hydroxylated α-Al2O3(0001), with 15.3 bridging OH per nm², Al atom (bonded to H and 2 C, and to O of the surface) of intact adsorbed AlHMe2, coverage 0.73 per nm²; PBEsol ΔSCF on r2SCAN+rVV10 geometries (remark: not checked against measurements); core-level Al 2p3/2 binding-energy shift (relative to Al bonded to H and 2 C in gaseous AlHMe2) -2.77 eV